Simulation summary

Al2Cl2SSe (Pm, no. 6), -2.4% uniaxial strain along [010]; HSE06+D3; lattice constant a 6.428 Å; lattice constant b 3.614 Å; lattice constant c 6.448 Å; density 2.615 g/cm³; mean distance to the nearest neighbour 2.168 Å; shortest distance from S to its first shell of neighbours 2.297 Å
Mo2SeTe7W2 (P3m1, no. 156), -1% uniaxial strain along [1-100]; rev-vdW-DF2 (remark: doubtful: two programs disagree under rev-vdW-DF2); hole mass (harmonic mean over directions) 1.736 m_e
ZrPtAu7 (Imm2); HSE; density of states within about 0.2 eV of the Fermi level 0.341 states/eV per atom
MnNbZn4 (F-43m), on the lattice of TiNbZn4; TASK; density of states within about 0.2 eV of the Fermi level 0.245 states/eV per atom; spin polarisation near the Fermi level 37.73 %; largest spin moment on one atom 3.952 μB